Computed values

underdense amorphous InGaZnO4 of density 4.75 g/cm³, In atom (bonded to 4 O; to 5 O without the defect; 2.27 Å from the defect) at an O vacancy (charge 0; the missing O was bonded to 3 In; nearest metals In at 1.8 Å, In at 1.9 Å, In at 2.3 Å, Ga at 3.2 Å and Zn at 3.6 Å) / r²SCAN (remark: such values missed their lab check, which had only other elements; a learned potential made the glass) / ¹¹⁵In NMR quadrupolar coupling parameter C_Q: -338 MHz / quadrupolar asymmetry: 0.87
HNEt2 adsorbed on bare C54-TiSi2(001), molecularly adsorbed at 0.64 per nm² / r2SCAN+rVV10 (remark: not checked against measurements; the thin slab distorts; the surface is metastable, as it has a lower form) / adsorption energy (negative if bound): -1.43 eV
removal of OH from gaseous Lu(OH)3 to leave Lu(OH)2 / PBE0-D3(BJ)//ωB97X-D3(BJ) (remark: not checked against measurements) / BDE(0 K): 4.93 eV
formation of the NO⁻ fragment ion from gas-phase Mo(CO)2(NO)⁻ by neutral loss of Mo(CO)2 / ωB97M-V//ωB97X-D3(BJ) (remark: not checked against measurements; unsure, as CCSD(T) disagrees; the double hybrid and the other functionals disagree; a ground state's spin is unsure) / ΔE_diss(0 K): 3.91 eV
SiO2 on (110) silicon (model 2), Si dangling bond (backed by three Si, a centre of the Pb family) (charge 0; spin moment 1 μB; 2.2 Å into the Si from the interface; nearest its centre are Si at 0.0 Å, Si at 2.3 Å and Si at 2.3 Å) in a stack / PBEsol on HSE06 geometries (remark: atoms' shifts narrowly missed their lab check; one small model of the interface) / initial-state shift in the 2p binding energy of one silicon atom caused by the defect centered 0.0 Å away: 0.11 eV / defect-induced Si 2p core-level binding energy shift (initial-state approximation, mean of 3 atoms at 2.3 Å from the defect centre): 0.03 eV / initial-state shift in the 2p binding energy of one silicon atom caused by the defect centered 3.3 Å away: -0.02 eV / initial-state shift in the 1s binding energy of one oxygen atom caused by the defect centered 3.3 Å away: -0.02 eV / defect-induced initial-state Si 2p binding-energy shift for one atom 3.6 Å from the defect center (lower-valued of 2 site types at that distance): -0.01 eV / defect-induced Si 2p core-level binding energy shift (initial-state approximation, single atom at 3.6 Å from the defect centre, higher-valued of 2 groups there): 0.05 eV
monoclinic HfO2(010) between TiN(001) electrodes, added Y atom (bonded to 7 O at 2.10 to 2.67 Å and 1 N at 2.87 Å; 2.8 Å into the monoclinic HfO2(010) from the electrode's outer plane) at Y on Hf's site (2.8 Å into the monoclinic HfO2(010) from the electrode's outer plane) in a stack / r²SCAN (remark: one small model of the interface; the stack has a lower, rebuilt form) / q_Bader(Y) in the ground state: 2.24 e / number of screening electrons drawn onto the core-hole atom in states within roughly 1 eV of the Fermi energy: 0.19
clean (110) surface of molybdenum, band of the twist of NH2 bonded to two Mo (one mode per cell) at the reacting site after the step NH3 → NH2* + H* (NH3 dissociates at a bond to H), 1.1 nm² per periodic cell / r2SCAN+rVV10 (remark: such values missed their lab check in r2SCAN+rVV10; the product may have lower forms) / harmonic frequency: 645 cm⁻¹ / harmonic vibrational frequency upon H-to-D isotopic substitution: 457 cm⁻¹
OH⁻-mediated Si–Ge bond scission in the SiGe model cluster Si(OH)3-GeH3 in water, microsolvated by 3 extra waters, 1 mol/L etchant, associative route / ωB97M-V/SMD//B3LYP-D4 (remark: this method missed its lab check; ωB97M-V's barriers for Ge and SiGe are far above those from measured etch rates) / Gibbs free energy barrier at 25 °C (largest rise from the reactants or any preceding minimum): 51.4 kJ/mol / log10 of the per-bond transition state theory rate in s⁻¹ at 25 °C in 1 M etchant: 3.8 / log10 of the dilute-limit bimolecular TST rate constant per bond in M⁻¹ s⁻¹ at 25 °C: 6.5